compound, space group, case, method, IP [eV]
HfZr2SiC4, P3m1, "(11-20) surface, 3.4 Å film", vdW-DF2, 4.25
distrontium silicate (Sr₂SiO₄), No. 11, "(110) slab, 7.7 Å slab", HISS, 5.28
CuAlSTe, No. 9, "(010) slab, 11.9 Å slab", DFT (PBEsol), 5.27
Li₂CaAg₂As₂, No. 166, "(101̄1) slab, 7.5 Å slab", DFT (PBEsol), 3.56
tristrontium diarsenide (Sr₃As₂), No. 164, "(0001) slab, 13.5 Å slab", DFT (r2SCAN), 2.89
MgCd3STe3, P3m1, "(11-20) surface, 6.7 Å film", N12-SX, 5.78
Ca₃HfZr₂N₆, No. 12, "(100) slab, 21.1 Å slab", DFT (LDA), 3.60
Pb₂SBr₂, No. 63, "isolated sheet, layer count 1", hybrid DFT (HSE06), 5.89
LiSeAsS, No. 8, "(010) slab, 10.6 Å slab", DFT (r2SCAN), 5.47
BaAuSbTe₃, No. 11, "(010) slab, 4.4 Å slab", DFT (r2SCAN), 4.69
VMoO5, Cm, "(010) surface, 7.4 Å film", DFT (r2SCAN), 5.32
RbKSe₅, No. 8, "(010) slab, 12.6 Å slab", r²SCAN+D3(BJ), 4.52